According to DD-PBE0 on HSE06 geometries, N at the O position adjacent to an O vacancy in hexagonal lanthanum oxide (P-3m1, #164) (charge 0, spin 1/2, on the O site with 6 La at a mean 2.73 Å and the O site with 4 La at a mean 2.39 Å, about Cs symmetry, nucleus: La with 6 O at 2.30 to 2.73 Å, with the most spin) (remark: the isotropic part lacks core polarization) has an A_iso(¹³⁹La) of 140 MHz and an anisotropic ¹³⁹La hyperfine coupling constant b (A∥ = a + 2b) of 23.7 MHz.